Calculated properties

Formula, Symmetry, Case, Theory, Interatomic distance of the most elongated Si-Sn neighbor pair at 0% applied shear strain [Å], Interatomic distance of the most elongated Si-Sn neighbor pair at 1.4% applied shear strain [Å], Interatomic distance of the most elongated Si-Sn neighbor pair at 3.5% applied shear strain [Å], Interatomic distance of the most elongated Si-Sn neighbor pair at 7% applied shear strain [Å], Interatomic distance of the most elongated Si-Sn neighbor pair at 10.5% applied shear strain [Å], Interatomic distance of the most elongated Si-Sn neighbor pair at 14% applied shear strain [Å]
Si, #227, "periodically ordered alloy containing 1 Sn_Si per 16 Si lattice sites, cell formula Si₁₅Sn, SG F4̄3m, charge 0, shear plane (111), shear direction [112̄], other σ_ij = 0", r2SCAN, 2.505, 2.508, 2.512, 2.517, 2.525, 2.530